Calculated properties

wurtzite AlN (space group P63mc), Mn-for-Al substitution, charge +2, spin 1, about C3v symmetry, nucleus: Al with 4 N at 1.86 to 1.98 Å, 3.15 Å from the atom with the most spin, mean of 6 alike by PBEsol on HSE06 geometries → ²⁷Al CQ 8.28 MHz, site spin magnetisation (Voronoi-cell integration) 0.008 electrons
sapphire (Al2O3), Zr-Ca pair (Zr_Al–Ca_Al), charge +1, spin 1/2, about C1 symmetry, nucleus: Al with 6 O at 1.80 to 2.01 Å, 1.97 Å from the atom with the most spin by PBEsol on HSE06 geometries → ²⁷Al CQ 4.76 MHz, site spin magnetisation (Voronoi-cell integration) -0.005 electrons